Computed values

When a substitutional N impurity at the O site adjacent to a substitutional Ta impurity at the Hf site in baddeleyite-type HfO₂ (O site with Hf coordination number 4 and average bond distance 2.20 Å, supercell moment 0 μB for charge 0, 1 μB for charge -1) is calculated with DD-r2SCAN (remark: such barriers missed their lab check, and real ones can be far lower), the Marcus electron-capture barrier, q = 0 is 0.01 eV.

When Bi on Si's site next to interstitial N in diamond cubic Si [Fd-3m] (net spin 0 μB at charge +2 and 1 μB at charge +1) is calculated with r2SCAN (remark: other motions may carry the capture; one charge would lose its carrier to a band; such barriers missed their lab check, and real ones can be far lower), the Marcus electron-capture barrier, q = +2 is 1.06 eV.

When a substitutional Te impurity at the As site adjacent to a vacant As site in cubic GaAs (total magnetic moment 1 μB for q = +1 and 0 μB for q = 0) is calculated with HISS (remark: one charge is never the lowest (negative U); other motions may carry the capture; one vibration describes it poorly; from an extrapolated curve; such barriers missed their lab check, and real ones can be far lower), the Marcus electron-capture barrier, q = +1 is 0.08 eV.

We ran HISS on a substitutional Mg impurity at the Sn site in rutile SnO₂ (total magnetic moment 3 μB for q = +1 and 2 μB for q = 0) (remark: the same atoms are lower as another defect; the spin is unsure; such barriers missed their lab check, and real ones can be far lower) and found that its Marcus electron-capture barrier, q = +1 is 0.47 eV, its classical hole-capture energy barrier from the crossing of the configuration-coordinate curves, initial charge 0 is 0.01 eV and its Marcus activation energy for hole capture by the defect in charge state 0 is 0.01 eV.

When an O interstitial in ordered Hf₀.₅Zr₀.₅O₂ [Pc] (spin-polarized, total moment 0 μB at charge state +2 and 1 μB at charge state +1, not the lowest-energy structure but a metastable one at charge state +1) is calculated with HSE06 (remark: one charge is never the lowest (negative U); the carrier changes its orbital on the way; from an extrapolated curve; such barriers missed their lab check, and real ones can be far lower), the Marcus electron-capture barrier, q = +2 is 0.06 eV.

When a substitutional Se impurity at the O site in bixbyite In₂O₃ (total magnetic moment 0 μB for q = +2 and 1 μB for q = +1) is calculated with HSE06 (remark: one charge is never the lowest (negative U); the host also self-traps holes; from an extrapolated curve; such barriers missed their lab check, and real ones can be far lower), the Marcus activation energy for hole capture by the defect in charge state +1 is 0.02 eV.

When a substitutional C impurity at the O site in A-type La₂O₃ (spin-polarized, total moment 1 μB at charge state +3 and 2 μB at charge state +2, not the lowest-energy structure but a metastable one at charge state +2) is calculated with DD-r2SCAN (remark: one charge is never the lowest (negative U); such barriers missed their lab check, and real ones can be far lower), the Marcus electron-capture barrier, q = +3 is 0.03 eV.

When a Ga-on-Zn antisite adjacent to a Zn-on-Ga antisite in ZnGaInO₄ [P2/m] (ordered cations, spin moment of 1 μB in the +1 charge state and 0 μB in the 0 charge state, with the 0 state in a metastable geometry) is calculated with r2SCAN (remark: one charge would lose its carrier to a band; from an extrapolated curve; such barriers missed their lab check, and real ones can be far lower), the Marcus electron-capture barrier, q = +1 is 1.46 eV, the classical hole-capture energy barrier from the crossing of the configuration-coordinate curves, initial charge 0 is 0.13 eV and the Marcus activation energy for hole capture by the defect in charge state 0 is 0.14 eV.

We ran HSE06 on a substitutional Zr impurity at the Mg site in B1 MgO (total magnetic moment 0 μB for q = +2 and 1 μB for q = +1) (remark: the carrier changes its orbital on the way; such barriers missed their lab check, and real ones can be far lower) and found that its Marcus electron-capture barrier, q = +2 is 0.02 eV.

We ran DD-r2SCAN on a substitutional Pt impurity at the Al site in 2H-AlN (total magnetic moment 1 μB for q = +2 and 2 μB for q = +1) (remark: such barriers missed their lab check, and real ones can be far lower) and found that its Marcus activation energy for hole capture by the defect in charge state +1 is 0.05 eV.